{"compound": "Cr23C6", "space_group": "Fm-3m, no. 225", "expt.": "band gap = 0 eV (metallic, no gap)", "method": "r2SCAN", "calculated band gap [eV]": 0.00}
{"compound": "Sc3Pb", "space_group": "I4/mmm", "method": "r2SCAN", "largest atomic moment [μB]": 0.28, "magnetisation [T]": 0.12, "size of the spin polarisation at Fermi level [%]": 68, "lead of parallel spins over the best other order [meV per magnetic atom]": 5}
{"compound": "CaNi4As2", "space_group": "P42/mnm", "method": "r2SCAN", "formation energy [eV per atom]": -0.53}
{"compound": "BeAlH5", "space_group": "P2_1, no. 4", "system": "(10-1) slab", "method": "r2SCAN", "surface energy [J/m²]": 0.36}